Calculated properties

α-cristobalite SiO2(101) with 4.9 single silanols per nm², band of the Si-O stretch of OH bonded to Si (mixed with the bend of OH bonded to Si; motion of the slab's own bonds; the higher in wavenumber of 2 such; one mode per cell) at the reacting site before the step O-SiMe3* + SiH(NMe2)3 → O-SiH(NMe2)2* + SiMe3(NMe2) (earlier: SiMe3(NMe2) binds at O-H and loses NMe2 as HNMe2), 1.6 nm² cell by r2SCAN+rVV10 (remark: such values missed their lab check in r2SCAN+rVV10) => harmonic wavenumber 952 cm⁻¹